* InGaAlPTe3 in Cm: PET-OMat-S (machine-learned potential) bulk modulus B 33 GPa
* rocksalt TaC in Fm-3m: DFT (PBEsol) DOS near E_F (about ±0.2 eV) 0.308 states/eV per atom, mean Fermi speed 9.623 10⁵ m/s
* MnCo2S4 in P-1: SevenNet-0 (machine-learned potential) (remark: not the ground state) mean atomic volume 14 A^3/atom
* AgNb3O8 in C2/c: DFT (PBEsol) transverse acoustic velocity v_T in polycrystalline form 2.731 km/s, Debye temperature from elastic constants 395.4 K
* V2S5 in P2_1/m: HSE06+D3(BJ) calculated band gap 0.4 eV
* Ta3Mo2Rh in P4/mmm: rev-vdW-DF2 formation energy -0.3 eV per atom
* Mn2CuGe in P4/mmm: HSE06 hybrid DFT (remark: doubtful: it relaxed to a cell whose proportions differ from the given one's by over 8%; without LO-TO splitting) highest optical phonon frequency at Γ 225 cm-1
* Cs2MgI2Br2 in I4/mmm: HISS calculated band gap 4.7 eV
* scheelite-type YAsO4 in I4_1/a: MACE-MPA-0 (machine-learned potential) lowest Γ-point phonon frequency excluding acoustic modes (imaginary reported as negative) 138.1 cm-1
* vacancy-ordered double perovskite Rb2PtCl6: GLLB-SC calculated band gap 3.6 eV
* Al5Sb3Se3 in Pmm2: r²SCAN+SOC calculated band gap 1.1 eV
* Zr3TaC4 in Cmmm: DFT (PBEsol) DOS near E_F (about ±0.2 eV) 0.222 states/eV per atom
* Na2MoOBr5 in I4mm: MACE-MPA-0 (machine-learned potential) (remark: not the ground state) mean atomic volume 33 A^3/atom
* BaCaZn in P4/mmm: r2SCAN meta-GGA unit-cell edge length a 3.928 Å, c-axis lattice parameter 14.26 Å, volumetric mass density 3.663 g cm⁻³, average nearest-neighbor distance 3.340 Å
* TaS2 in R-3m, uniaxial strain ∥ [1-100]: -2.4%: r²SCAN+D3(BJ) unit-cell edge length a 3.307 Å, c-axis lattice parameter 18.19 Å, volumetric mass density 6.983 g cm⁻³, average nearest-neighbor distance 2.450 Å, smallest first-neighbour distance of sulfur 2.450 Å, d_max from S to its first coordination shell 2.462 Å; vs experiment: unstrained TaS2 (phase not stated): density 6.86 g/cm³
* Ga2AlPAs2 in I-4m2: HSE06 hybrid DFT calculated minimum direct energy gap 2.246 eV
* Al5P2AsN2 in I-4m2: HSE06 hybrid DFT calculated minimum direct energy gap 2.489 eV
* MgHfPtZn in F-43m, -0.75% (001) biaxial strain: HSE12s DOS near E_F (about ±0.2 eV) 0.371 states/eV per atom, mean Fermi speed 5.062 10⁵ m/s, strain energy 0.687 meV per atom, mean in-plane stress (negative in compression) -0.893 GPa
* ordered Hf0.25Zr0.75Cl2 in R3m: HSE06+D3 calculated minimum direct energy gap 1.502 eV
* ZrMoZn4 in F-43m, -0.5% (111) biaxial strain: r2SCAN meta-GGA unit-cell edge length a 7.088 Å, volumetric mass density 8.371 g cm⁻³, average nearest-neighbor distance 2.635 Å, smallest first-neighbour distance of zinc 2.485 Å, d_max from Zn to its first coordination shell 2.529 Å, strain component in the direction normal to (111) 0.333 %
* ZrTi2CuGa2 in I4/mmm: r2SCAN meta-GGA volumetric mass density 6.742 g cm⁻³, average nearest-neighbor distance 2.775 Å, unit-cell edge length a 4.075 Å, c-axis lattice parameter 23.13 Å, ⟨d_NN⟩ (Ga site, 12-fold coordination) 2.844 Å
* Rb2KTlI4 in P2/m: DFT-LDA formation energy -1.5 eV per atom
* CaScLi2Ga2 in P-3m1: PET-OMat-S (machine-learned potential) (remark: without LO-TO splitting) highest optical phonon frequency at Γ 384 cm-1
* SnMo3Se8 in R-3: HSE06 hybrid DFT net spin moment 0.4 Bohr magnetons per atom
* LaHS2 in P2_1/m: r2SCAN meta-GGA total (electronic + ionic) dielectric constant 11
* CaMgRh2O2 in Fmmm: SevenNet-l3i5 (machine-learned potential) (remark: doubtful: it relaxed to a cell whose proportions differ from the given one's by over 8%) lowest Γ-point phonon frequency excluding acoustic modes (imaginary reported as negative) -76.93 cm-1
* ordered ZrSiTe0.5Se0.5 in P4mm, -2% (110) biaxial strain: mBEEF (remark: doubtful: it relaxed to a cell whose proportions differ from the given one's by over 8%) calculated band gap 0.0 eV
* MgS in P4_2/mnm: HSE06 hybrid DFT calculated band gap 4.5 eV
* ordered Zn0.25Cd0.75Se0.25Te0.75 in Pmm2: DFT (PBEsol) formation energy -0.4 eV per atom
* NaICl2 in P6_3/mmc: GAM (remark: without LO-TO splitting) highest optical phonon frequency at Γ 262 cm-1
* InCdGaF6 in P312, +3.6% (0001) biaxial strain: r2SCAN meta-GGA mean atomic volume 17 A^3/atom
* Ca3ZnAl3Ge2 in P-62m: DFT (PBEsol) lowest Γ-point phonon frequency excluding acoustic modes (imaginary reported as negative) 113.3 cm-1, ρ_ab (phonon-limited, 300 K) 43.72 μΩ cm, phonon-limited electrical resistivity ρ_c at 300 K 41.34 μΩ cm, electron-phonon interaction constant lambda 0.456, electron mean free path at 300 K 6.199 nm